With DFT-r2SCAN, we obtain for LiVS2 (space group C2/m) a MFP below which phonons contribute 50% of κ_lat at 300 K (r²SCAN, BTE) of 16.1 nm and a proportion of heat-carrying phonon scattering due to four-phonon interactions in an r2SCAN BTE calculation at 300 K of 12.4 %. Calculations on NaBiTe₂ (space group Fd-3m) with DFT-r2SCAN yield a theoretical density of 6.16 g/cm^3, an energy relative to the most stable decomposition products of -54 meV/atom and a cohesive energy of the solid of 2.62 eV atom⁻¹. With r2SCAN+D4, we obtain for HfTe₅ (space group Cmcm) a magnetic moment of 0.0 μB/atom. With r2SCAN's bands fitted to HSE06's (with spin-orbit coupling), we obtain for Ba₂CeThAs₄ (space group Imma) (temperature: 600, bands: hse06, carriers: holes, doping: 19) a HSE06+SOC band gap of the bands used of 0.64 eV. With TASK, we obtain for AgHg₂GaS₄ (space group Pmn2₁) a theoretical direct–fundamental bandgap difference (TASK) of 0.00 eV. Calculations on dreyerite (BiVO₄) with DFT-r2SCAN yield a largest eigenvalue of κ_lat (r2SCAN, phonon BTE, T = 300 K) of 2.50 W/(m·K). Calculations on Mg2BeTeSe2 (space group P3m1) (temperature: 300) with r2SCAN+rVV10 yield a largest eigenvalue of κ_lat (r2SCAN, phonon BTE, T = 300 K) of 21.16 W/(m·K), an average lattice thermal conductivity κ_L at 300 K without isotope scattering (Boltzmann transport equation, r2SCAN) of 20.91 W/(m·K), a proportion of heat-carrying phonon scattering due to four-phonon interactions in an r2SCAN BTE calculation at 300 K of 13.6 %, a MFP below which phonons contribute 50% of κ_lat at 300 K (r²SCAN, BTE) of 74.2 nm, a lattice thermal conductivity along the a axis at 300 K from the Boltzmann transport equation with r2SCAN of 21.16 W/(m·K) and a phonon thermal conductivity along b at 300 K from r²SCAN Boltzmann transport calculations of 21.16 W/(m·K). Calculations on a (111)-oriented Sr₂Pb surface (space group Fm-3m) with DFT-r2SCAN yield an ionization energy of 2.7 eV.